Task: estimate the DFT-HSE06 result for Cd on Al's site in Al2SbAs (P-4m2) (an ordered alloy, with the pure elements as reservoirs) (remark: not converged with the cell's size; not checked against measurements).
Answer: E_form at the VBM (q = 0) 1.27 eV

Task: estimate the r2SCAN with HSE06 band edges result for Sc on In's site in InAl3P4 (P-43m) (an ordered alloy, in the growth that favours it most, with chemical potentials relative to the elements of -2.64 eV for Sc and 0 eV for In) (remark: not checked against measurements).
Answer: E_form at the VBM (q = 0) 1.52 eV, E_form at the VBM (q = -1) 4.23 eV and defect formation enthalpy with the Fermi energy at midgap 1.52 eV

Q: What does r2SCAN+rVV10 with HSE06 band edges give for the F interstitial (Fᵢ) in BiSbTe₃ (P2/m, no. 10) (an ordered alloy, in the growth that favours it most, with chemical potentials relative to the elements of -3.34 eV for F) (remark: an unsure finite-size correction; a lower state may be missing; not checked against measurements)?
A: The E_form at the VBM (q = +1) is 1.24 eV, the E_form at the VBM (q = -1) is 1.26 eV and the defect formation enthalpy with the Fermi energy at midgap is 0.96 eV.

Task: estimate the r2SCAN with HSE06 band edges result for Mg-site Ge (Ge_Mg) in MgZnO₂ (Pmc2₁, no. 26) (an ordered alloy, in the growth that favours it most, with chemical potentials relative to the elements of 0 eV for Ge and -2.91 eV for Mg) (remark: the host itself is unstable; the chemical potentials are unsure; not checked against measurements).
Answer: E_form at the VBM (q = +2) -5.08 eV and defect formation enthalpy with the Fermi energy at midgap -1.21 eV